Simulation summary

- Ti6GaN (R-3), (11-20) surface, 7.7 Å film: r²SCAN mean distance to the nearest neighbour 2.115 Å, distance between the film's outermost nuclei 6.747 Å, shortest distance between two atoms 1.950 Å
- CsCl-type ScAl: MN15-L density of states within about 0.4 eV of the Fermi level 0.382 states/eV per atom
- TaNbMoP₃ (tantalum niobium molybdenum phosphide) (P3m1), W-on-Ta substitution, 1/4 substitution: r²SCAN density of states within about 0.4 eV of the Fermi level 0.362 states/eV per atom
- Fe-Co-Ni-Pt compound FeCoNi₃Pt₃ (C2/m): GAM magnetic moment 1.12 μB per atom
- NaLiMnBr2Cl2 (Pm): r2SCAN+SOC largest spin moment on one atom 4.531 μB, largest orbital moment on one atom, in size 0.005 μB
- YMoN₃ (yttrium molybdenum nitride) (P2₁/m), (010) facet, 7.3-Å-thick slab: HSE06 computed band gap 2.33 eV
- InGa₄As₄Sb(010) surface (Cm), 8.2-Å-thick slab: r2SCAN+SOC (remark: doubtful: it includes the strain energy of another functional's geometry) surface energy 0.61 J/m²
- Ca₅As₄P₄(010) surface (C2/m), 6.0-Å-thick slab: r²SCAN electron affinity 2.06 eV
- Ta2WMn, (100) film, about 9 Å thick ({110} on the underlying cubic axes), with Cu for the outermost Mn: HSE06 density of states within about 0.2 eV of the Fermi level 0.514 states/eV per atom
- CuO (copper oxide) (P4₂/mmc), P-on-O substitution, x_P = 5%: MS-B86bl density of states within about 0.4 eV of the Fermi level 0.504 states/eV per atom
- CdPb₃S₄ (cadmium lead sulfide) (Pm3̄m): HSE06 (remark: doubtful: it includes the strain energy of another functional's geometry) energy of mixing from PbS and CdS in the Fm-3m structure 55.66 meV/atom
- Hf₃NbTi₂C₆ (hafnium niobium titanium carbide) (C2/m), neutral Nb on the Hf site (site 1 of 2), 24 atoms/cell: HSE06 density of states within about 0.4 eV of the Fermi level 0.175 states/eV per atom
- BaIn₄Sb₂ (barium indium antimonide) (C2/m), neutral Sb interstitial, 28 atoms/cell: PBEsol (remark: doubtful: the result may have an error that comes from the set-up or the analysis) largest shift of a host atom 2.796 Å
- MoP (P3m1), Pb substituting for Mo, 1 in 18: HSE06 density of states within about 0.4 eV of the Fermi level 0.332 states/eV per atom
- La₂ScRh₄Ge₃ (lanthanum scandium rhodium germanide) (C222), Ga-on-Ge substitution (8-fold site), 1/9 substitution: PBEsol density of states within about 0.4 eV of the Fermi level 0.615 states/eV per atom
- AlGa₃NPAs₂ (Cm): PBEsol volume 18.6 Å³ per atom